First-principles data

r2SCAN+rVV10 run on rhombohedral zirconium titanium carbide ZrTiC2 (11-20) surface (No. 166), 9.5 Å thick film (remark: doubtful: it includes the strain energy of another functional's geometry) finished: surface energy = 3.7 J/m2
HISS run on trigonal cesium potassium cadmium antimonide CsKCd2Sb2 (11-20) surface (No. 164), 9.6 Å thick film finished: calculated band gap = 1.6 eV